LAK on r2SCAN geometries run on low-density a-InGaZnO4 (ρ = 4.75 g/cm³), O atom (neighbours Ga at 1.84 Å (which has 5 O), Zn at 1.88 Å (4 O), In at 2.09 Å (5 O); 2.75 Å from the defect) at interstitial H (charge -1; as H on metal; nearest metals In at 1.9 Å, In at 1.9 Å, Ga at 3.2 Å, Ga at 3.2 Å and Zn at 3.3 Å) (remark: such values missed their lab check; a learned potential made the glass; usually not the lowest form at this charge; includes a lasting rearrangement of the glass) finished: C_Q(¹⁷O) = 4.58 MHz, η (EFG) = 0.49